DFT results

When an O atom (bonded to 2 Al at 1.69 to 1.73 Å with an angle of 120°; 3.4 Å from the defect's centre; 4.9 Å into the amorphous Al2O3 from the interface at the Ga face (0001) of Al0.25Ga0.75N) at an O vacancy (charge 0; 3.9 Å into the amorphous Al2O3 from the interface at the N face (000-1) of Al0.25Ga0.75N) in a stack of Al<sub>2</sub>O<sub>3</sub>/Al<sub>0.25</sub>Ga<sub>0.75</sub>N(0001) interface is calculated with HSE06 ΔSCF (remark: atoms' shifts narrowly missed their lab check; one small model of the interface; the glass has partly ordered), the ΔE<sub>B</sub>(O 1s) relative to the same atom in the defect-free system is -0.04 eV. We ran PBEsol at r2SCAN's lattice on a vacancy of Al next to interstitial H in wurtzite AlN (P63mc) (charge -2, Cs symmetry, local vibrational mode: the 3rd highest of 3, a bend or wag of H across its bond to N) and found that its harmonic frequency ω is 951 1/cm. We ran PBEsol ΔSCF on r2SCAN+rVV10 geometries on a surface Co atom (bonded to 9 Co, and to Cl of the adsorbate; 0.1 Å above the adsorbate-free surface's top heavy atom; one of 5 alike) beside reacted SiCl4 (split into Cl2Si (on Co) and 2 × Cl (on Co)) on clean Co(0001) (coverage 1.19 per nm²) (remark: its lab check passed, but had no case like this; its calibration, in a metal, may not carry over; other products may be lower; about the mean of a spin-split line) and found that its E<sub>B</sub>(Co 2p3/2) (E<sub>F</sub> = 0, calibrated to one experimental line) is 778.14 eV. When the ligand transfer F* + Al(CH3)3 → CH3* + AlF(CH3)2, which hands CH3 to a top Al atom (originally bonded to 4 F and 2 O) on amorphous AlOF (1.39 nm² cell) is calculated with r2SCAN+rVV10 (remark: one site of one small amorphous model; the starting site has a lower form), the length of the C–Al bond formed in the reaction, in the product geometry is 1.93 Å. We ran RPBE//r2SCAN+rVV10 on NiO(100) from a bare start, with 5.8 O per nm² substituted, each by 2 Cl (1.38 nm² cell) (remark: a rebuilt layer, which a real surface needn't reach) and found that its surface-modification-induced change in vacuum level relative to the electrostatic potential at the slab center is 1.50 eV. We ran HSE06 ΔSCF on r2SCAN+rVV10 geometries on a surface Al atom (bonded to 4 O, and to C of the adsorbate; 1.5 Å below the adsorbate-free surface's top heavy atom) beside reacted ZnEt2 (split into C2H5Zn (on O) and C2H5 (on Al)) on a-Al<sub>2</sub>O<sub>3</sub> functionalized with OH at 7.2 groups/nm² (coverage 0.45 per nm²) (remark: its lab check passed, but had no case like this; one small patch, and a learned potential made the glass; the surface is metastable, as it has a lower form; its calibration, in a metal, may not carry over; other products may be lower) and found that its Al 2p3/2 binding energy (referenced to the vacuum level of the adsorbate-free surface, calibrated to one measured line) is 78.85 eV. We ran r2SCAN+rVV10 on 4H-SiC(0001), with one H on each top Si atom, after adsorbing 12.2 H per nm² (0.98 nm² cell) (remark: a rebuilt layer, which a real surface needn't reach; from a provisional projection; on the hexagonally stacked one of this polytype's two terraces) and found that its mean ICOHP of the intact Si–C back bonds before modification, for surface Si bonded to 1 H of the added atoms is -7.13 eV and its bond-averaged ICOHP for intact back bonds from surface Si with 1 added H to neighboring C, after modification is -7.21 eV. We ran rev-vdW-DF2 with spin-orbit coupling on monolayer PtSe2 on a polar monolayer of CuInP2Se6 (√3×√3 on 1×1 cells, rotated by 30°, the polar layer strained to fit, the polar layer's dipole towards PtSe2, which lies on its side with the Cu) (remark: not checked against measurements) and found that its valence band offset (PtSe<sub>2</sub> VBM minus polar-layer VBM) is 0.105 eV, its valence-band maximum (VBM) energy of PtSe<sub>2</sub> aligned to the vacuum beneath the polar layer is -5.743 eV, its E<sub>CBM</sub>(PtSe<sub>2</sub>) − E<sub>CBM</sub>(polar layer) is 0.189 eV and its E<sub>CB</sub> of PtSe<sub>2</sub> on the vacuum scale (zero in the vacuum beneath the polar layer) is -4.623 eV. We ran HSE06 (partly with r2SCAN force constants) + T-matrix and Boltzmann transport on germanium-site antimony in rutile germanium dioxide (charge +1, no free-carrier scattering, 1e20 defects/cm³) (remark: the same calculation in r2SCAN missed its lab check on dopants that give free carriers; the defect's scattering is probably a little low) and found that its average rate of phonon scattering by defects at 1.5 THz from bond-stiffness changes alone is 0.059 ns⁻¹, its average rate of phonon scattering by defects at 2 THz from bond-stiffness changes alone is 0.17 ns⁻¹, its average rate of phonon scattering by defects at 3 THz from bond-stiffness changes alone is 0.85 ns⁻¹, its average rate of phonon scattering by defects at 4 THz from bond-stiffness changes alone is 3.7 ns⁻¹, its average rate of phonon scattering by defects at 6 THz from bond-stiffness changes alone is 15 ns⁻¹ and its average rate of phonon scattering by defects at 8 THz from bond-stiffness changes alone is 23 ns⁻¹. We ran DD-PBE0 on N on O's site in amorphous InGaZnO4 (at an O site originally bonded to Ga at 1.92 Å, Zn at 1.94 Å, Zn at 1.99 Å, Zn at 2.06 Å) (remark: a learned potential made the glass; not checked against measurements, and a related check on crystals missed; one site in one model) and found that its reaction energy ΔE for V_O (charge 0) + ½N<sub>2</sub> → filled site (charge -1) with E<sub>F</sub> at the conduction band minimum (negative if favourable) is -0.85 eV and its reaction energy ΔE for V_O (charge +2) + ½N<sub>2</sub> → filled site (charge -1) with E<sub>F</sub> at the conduction band minimum (negative if favourable) is -2.15 eV. When the reaction Si-CH3 + H2 → Si-H + CH4 of one molecule with one Si-CH3 bond in hydrogenated amorphous silicon carbide (a-SiC:H, 42 at.% H, Si<sub>40</sub>C<sub>44</sub>H<sub>60</sub> cell) (at one 1.88 Å bond picked as typical, with the attacked Si bonded to 4 C, and the leaving C to 3 H and 1 Si at angles of 109°, 112° and 113° to the bond, in the product) is calculated with r2SCAN+rVV10 (remark: the glass is a bond-switching model), the distance between the attacked Si and the attacking H of the molecule is 1.50 Å. When SiH3Cl adsorbed on H-terminated Si(110) (one H per top-layer Si atom) (1.25 nm² cell) is calculated with r2SCAN+rVV10, the difference in cell dipole moment, after minus before adsorption (positive if its positive end points outward) is 0.04 e Å, the ZPVE contribution to the adsorption energy is 0.02 eV and the harmonic adsorption entropy at 250 °C and 1 bar is -124 J/(mol K). We ran ωB97X-D3(BJ) on gaseous LaI3⁻ (doublet, anion of: lanthanum triiodide) and found that its Hirshfeld charge on La is 0.18 e, its Hirshfeld charge per I atom is -0.39 e, its net Hirshfeld spin population at the La site is 0.92 and its Hirshfeld spin population ρ<sub>spin</sub> of each I is 0.03. We ran a mean-field microkinetic model on optB88-vdW//rev-vdW-DF2 (worse than guessing on published processes) on thermal atomic layer deposition of Rh on Rh(111) using CpRh(CO)2 and N<sub>2</sub>O (doses: 10 Pa for 2 s then 100 Pa for 10 s, with 5 s purges) (remark: this model missed its lab check; the model has no sink for the precursor's carbon, so any that stays limits growth) and found that its bottom of the ALD process temperature window, scan of 50–400 °C is 250 °C. When the surface reaction cyclo[CCCHCHCH](a) → CCHCHCHC(a) on the Mo(110) facet is calculated with optB88-vdW//rev-vdW-DF2 (remark: not checked against measurements), the reaction energy relative to isolated adsorbed species, without coadsorbate interactions is -0.48 eV. We ran r2SCAN with semicore states on a Zn atom (bonded to 4 O at 1.93 to 2.02 Å) (the lower in coupling of 2 such) in amorphous In-Zn oxide (In:Zn = 1:3) (defect-free, quenched sample 1) (remark: such values missed their lab check; a learned potential made the glass) and found that its ⁶⁷Zn NMR quadrupolar coupling parameter C_Q is -10.3 MHz. When the gas-phase ligand exchange Cu(Me-amd) + Al(CH3)3 → Cu(CH3) + Al(Me-amd)(CH3)2 (Me-amd: N,N'-dimethylacetamidinate) is calculated with PBE0-D3(BJ)//ωB97X-D3(BJ) (remark: not checked against measurements), the TS enthalpy at 298 K relative to separated reactants (singlet pathway, step 2 of 2) is -211.4 kJ mol⁻¹. We ran r2SCAN meta-GGA on wurtzite-type AlN with gadolinium substituted on 41.7% of the cation sites (stress-free, one quasi-random Al28Gd20N48 cell) (remark: the same calculation in HSE06 missed its lab check; 4f levels left out) and found that its theoretical band gap E<sub>g</sub> (counting any defect levels) is 2.7 eV. When an O atom (bonded to 4 In at 2.07 to 2.38 Å) in amorphous InGaZnO_x (In/Ga/Zn molar ratio 4/1/1) (defect-free, quenched sample 4) is calculated with r2SCAN with semicore states (remark: such values missed their lab check; a learned potential made the glass), the NQCC C_Q for ¹⁷O is -2.89 MHz. We ran RPBE on a Si dangling bond with three Si back-bonds in the near-interface region of Si(001) covered by HfO<sub>2</sub> (0.7 Å into the Si from interface 2, the lower (001) face of Si against HfO2, total charge 0, reaction: Si• + HCl → Si-Cl + H) (remark: one path at one site in one model; the released atom ends up bonded, not free; not checked against measurements) and found that its forward energy barrier is 0.00 eV. We ran rev-vdW-DF2 on the reaction Ta(HBr)N* → TaN* + HBr* on N-terminated ε-TaN(10-11) (remark: further bonds break past the saddle) and found that its tantalum-bromine distance in the activated complex (bond being broken) is 3.81 Å, its imaginary frequency of the transition state (magnitude, rigid slab) is 37 1/cm, its Bader charge on the adsorbate in the transition state (net) is -0.13 e and its ZPE correction to the forward barrier is -0.03 eV. When the reaction Ru(tmm)(CO)* → Ru(CO)* + tmm* on Ru/Si-terminated CsCl-type RuSi(110) (tmm: trimethylenemethane) is calculated with optB88-vdW//rev-vdW-DF2 (remark: this method puts whole depositions too far uphill), the reaction energy relative to isolated adsorbed species, without coadsorbate interactions is 0.78 eV. We ran r2SCAN+rVV10 on a C atom (bonded to H, 2 C and Mg; C-C 1.42 Å, C-Mg 2.32 Å; one of 4 alike) of gaseous bis(ethylcyclopentadienyl)magnesium (Mg(EtCp)2) (isolated molecule) and found that its C–H bond length is 1.08 Å. When an O atom (bonded to 3 Ga; 3.91 Å from the defect) at an O vacancy (charge +2; the missing O was bonded to 4 Ga; nearest metals Ga at 2.1 Å, Ga at 2.2 Å, Ga at 2.3 Å, Ga at 2.4 Å and Ga at 3.3 Å) in Ga<sub>2</sub>O<sub>3</sub> with an amorphous structure is calculated with r2SCAN meta-GGA (remark: such values missed their lab check; a learned potential made the glass), the NQCC C_Q for ¹⁷O is 5.84 MHz and the EFG tensor asymmetry is 0.12. When OH⁻-induced splitting of WO<sub>2</sub>(OH)-OWO<sub>2</sub>OH (WO<sub>3</sub> model cluster) at its W–O bond under aqueous conditions (6 further explicit waters, etchant at 1 mol/L, hydrolysis) is calculated with ωB97M-V/C-PCM//B3LYP-D4 (remark: this method missed its lab check; the change with temperature is unreliable; the metal has fewer neighbors than in many solids, so may react far more easily than its film; the metal may hold too few waters; ωB97M-V's barriers on metals are below measured ones; forms with a further bridge, which can be much lower, were left out), the common logarithm of the transition-state theory (TST) rate per bond per second in 1 molar etchant at 80 °C is 10.7. We ran detailed balance with unit sticking on rev-vdW-DF2 on adsorbed NH<sub>3</sub> on Al/Rh-terminated RhAl(110) (remark: this method missed its lab check on binding energies) and found that its log10 k<sub>des</sub>(200 °C) in s⁻¹ is 7.0, its log10 k<sub>des</sub>(300 °C) in s⁻¹ is 8.4 and its log10 k<sub>des</sub>(400 °C) in s⁻¹ is 9.3. We ran dielectric-dependent range-separated hybrid r2SCAN on Ag-for-Pt substitution in a freestanding 1T-phase PtSe<sub>2</sub> monolayer (remark: depends on the cell's size; such values missed their lab check) and found that its (−1/−2) charge transition level above the VBM is 2.57 eV, its (−1/−2) charge transition level below the CBM is -0.09 eV and its vacuum-aligned ε(-1/-2) is -3.88 eV. We ran r2SCAN meta-GGA on a single Ta vacancy on TaSi<sub>2</sub>(11-20) (C40 structure, Si/Ta termination) (ideal cut, lowest-energy termination) (remark: not checked against measurements; a lower path may exist; a lower form of the defect may exist; may not be converged with the cell's size; this ideal face wouldn't be stable in equilibrium) and found that its Vineyard hopping prefactor ν across [001] is 190 THz and its imaginary frequency at the top of the migration barrier across [001], given as a positive number is 1.6 THz. When the gas-phase reaction Y(EtCp)3 + HF → Y(EtCp)2F + EtCpH is calculated with transition-state theory on PBE0-D3(BJ) (remark: not checked against measurements; the reactants first form a complex; the barrier from the reactants' complex may be much higher), the base-10 logarithm of the per-molecule reaction rate in s⁻¹ at 200 °C and p(co-reactant) = 100 Pa is 6.0, the base-10 logarithm of the per-molecule reaction rate in s⁻¹ at 300 °C and p(co-reactant) = 100 Pa is 5.3 and the base-10 logarithm of the per-molecule reaction rate in s⁻¹ at 400 °C and p(co-reactant) = 100 Pa is 4.9. We ran r2SCAN meta-GGA on a Zn atom (neighbours O at 1.85, 1.95 and 2.01 Å; nearest metal Zn at 3.03 Å; 3.72 Å from the defect) at an O vacancy holding one H (charge 0; as H on metal; the missing O was bonded to 3 In and 1 Zn; nearest metals In at 2.0 Å, In at 2.1 Å, Zn at 2.4 Å, Zn at 3.2 Å and Zn at 3.2 Å) in amorphous InGaZnO_x (In/Ga/Zn molar ratio 2/1/3) (remark: a learned potential made the glass; it may ionize in a larger cell; this form is never the stable one in HSE06) and found that its site-projected s spin magnetisation (PAW sphere) is 0.029 electrons, its p-projected spin density integrated over the atomic PAW sphere is 0.032 electrons and its d spin density integrated over the atom's PAW sphere is 0.012 electrons. When an O atom (neighbours In at 2.08 Å (which has 5 O), In at 2.21 Å (6 O), In at 2.28 Å (6 O), In at 2.61 Å (5 O); 3.07 Å from the defect) at an O vacancy holding one H (charge +1; as H on metal; the missing O was bonded to 3 In; nearest metals In at 2.1 Å, In at 2.3 Å, In at 2.5 Å, In at 3.1 Å and In at 3.2 Å) in indium zinc oxide (amorphous, 5 In per 1 Zn) is calculated with LAK on r2SCAN geometries (remark: such values missed their lab check; a learned potential made the glass), the NQCC C_Q for ¹⁷O is -1.71 MHz and the EFG tensor asymmetry is 0.59. We ran r2SCAN+rVV10 on a Pca2_1 Hf<sub>0.5</sub>Zr<sub>0.5</sub>O<sub>2</sub> (101) slab in vacuum (10 cation layers) (polar axis c, Hf and Zr in alternate planes, bare) (remark: not checked against measurements) and found that its avg. cation Bader charge, cation layer no. 7 from positive polar face is 2.67 e, its avg. cation Bader charge, cation layer no. 8 from positive polar face is 2.68 e, its avg. cation Bader charge, cation layer no. 9 from positive polar face is 2.65 e and its avg. cation Bader charge, cation layer no. 10 from positive polar face is 2.59 e.